Calculated properties

Pd₃AgTa₂ in No. 6; DFT (LDA) (remark: doubtful: it includes the strain energy of another functional's geometry); ΔE_mix vs. Cmcm TaPd₂ and Cmcm TaAg₂ -22.35 meV per atom